Sn$_4$CuAu$_2$Co in P3m1, No. 156 by r2SCAN → calculated bandgap energy 0.0 eV
(10-10)-oriented Bi$_2$In$_6$Ni surface in P-62m, No. 189, film 20.6 angstroms in thickness by PET-OMat-S (machine-learned potential) (remark: doubtful: the cells may differ in a second way, such as a distortion that only some of them made, so their differences needn't come from the stated change) → surface energy σ 0.3 J m-2
Pd8ZnIn2 in C2/m, (110) surface, 7.8 Å film by WC → calculated bandgap energy 0.0 eV
Ti5Sn2 in C2/m by PBEsol → electronic density of states near the Fermi level (within about 0.4 eV) 1.153 states/eV per atom
RuCuNiPt in Imm2, No. 44 by MACE-MPA-0 (machine-learned potential) → Hill-averaged shear modulus G$_H$ 77.88 GPa, Young's modulus (Voigt–Reuss–Hill average) 207.7 GPa, max. Γ phonon freq. (computed cell) 217.9 cm^-1, excess enthalpy over a mechanical mixture of P4mm PtNiCu$_2$ and P4mm PtNiRu$_2$ 119.2 meV atom⁻¹, isotropic Poisson ratio (VRH) 0.334, longitudinal sound speed in the polycrystalline material 4.865 km s⁻¹
MnTiSb in P4/nmm, No. 129 by OFR2 (remark: doubtful: it includes the strain energy of another functional's geometry) → E$_{form}$ -0.3 eV atom⁻¹
(0 1 0)-oriented CdCu$_2$SiS$_3$Se surface in Cm, No. 8, film 15.5 angstroms in thickness by r2SCAN-L → valence band maximum below the vacuum level 5.5 eV
ZnAg$_2$SiO$_4$ in I-4, No. 82 by r2SCAN → average electron effective mass 0.33 m0
SnHgAg$_2$S$_3$Se in Cm, No. 8, phosphorus-on-sulfur substitution (site 1 of 2), 1 in every 12 substituted by r2SCAN → lattice constant a 8.322 Å, length of lattice vector b 8.090 Å, length of lattice vector c 7.326 Å, average nearest-neighbor distance at the 4-coordinate dopant site 2.442 Å, atomic volume change ΔΩ/Ω$_0$ -0.154 %
(1 0 0)-oriented Ni$_2$PtRu$_3$ surface in Pmma, No. 51, film 5.6 angstroms in thickness by r2SCAN → work function Φ 4.9 eV
Pt4PdNi5 in P4/mmm by MACE-MPA-0 (machine-learned potential) → volume 13 Å³/atom
AlAu$_2$Zr$_3$ in I4$_1$/amd, No. 141, neutral zirconium-on-aluminum antisite, 48-site supercell, all Δμ = 0 relative to the elemental phases by MS-PBEl (remark: doubtful: it includes the strain energy of another functional's geometry) → energy of formation 1.6 eV
Co$_2$Sc$_2$GeSi in P4mm, No. 99 by LDA → calculated bandgap energy 0.0 eV
Bi$_2$SrBa$_3$S in Immm, No. 71 by r2SCAN → average electron effective mass 0.28 m0
NbVRh2In in I4mm by HSE06 → excess enthalpy over a mechanical mixture of I4/mmm V$_2$Rh$_2$In and I4/mmm Nb$_2$Rh$_2$In 10.12 meV atom⁻¹
ZnCoRhTa in I-4m2, No. 119, neutral tantalum monovacancy, supercell size: 32 atoms by r2SCAN+rVV10 → electronic density of states near the Fermi level (within about 0.4 eV) 0.493 states/eV per atom
(1 0 0)-oriented MnSr$_2$O$_3$Cl surface in P4/nmm, No. 129, film 9.6 angstroms in thickness by LDA → electronic density of states near the Fermi level (within about 0.2 eV) 0.153 states/eV per atom, spin polarisation near the Fermi level 100 %, largest local magnetic moment (spin contribution) 3.561 μ_B
ZnCd$_4$S$_4$Se in R3m, No. 160 by Stillinger-Weber (force field) → elastic modulus C$_{44}$ 37.01 GPa, isotropic Poisson ratio (VRH) 0.240, longitudinal sound speed in the polycrystalline material 4.894 km s⁻¹, polycrystalline transverse sound velocity 2.862 km s⁻¹, Debye temperature from elastic constants 325.7 K
Cu$_3$Pt$_4$ in R3, No. 146, palladium-on-platinum substitution (site 1 of 2), 1 in every 16 substituted by HISS → electronic density of states near the Fermi level (within about 0.4 eV) 0.442 states/eV per atom
Zn$_3$Au$_6$Sr$_2$ in R-3c, No. 167, neutral oxygen in an interstitial position, 44-site supercell, all Δμ = 0 relative to the elemental phases by vdW-DF2 (remark: doubtful: it includes the strain energy of another functional's geometry) → energy of formation -1.6 eV
TaNbMo2S8 in Pmm2, Fe substituting for Nb, 1 in 4 by vdW-DF-cx (remark: doubtful: it includes the strain energy of another functional's geometry) → substitutional energy 1.4 eV
CrMo$_2$TaN$_2$ in P4mm, No. 99, carbon-on-nitrogen substitution (next to 4 Cr, 1 Mo and 1 Ta), 1 in every 8 substituted by r2SCAN+rVV10 → substitutional energy 1.6 eV
Ga$_6$Cu$_4$La in P-6m2, No. 187, neutral gallium monovacancy (12-fold site), supercell size: 33 atoms by optB88-vdW → electronic density of states near the Fermi level (within about 0.4 eV) 0.309 states/eV per atom
(1 1 0)-oriented Al$_4$AgNi$_3$ surface in P4/mmm, No. 123, film 8.1 angstroms in thickness by PBEsol → surface energy σ 1.6 J m-2